Simulation summary

| crystal | symmetry | method | V/N [A^3/atom] |
|---|---|---|---|
| Cl6KTa | R-3, No. 148 | r2SCAN+rVV10 | 26.1 |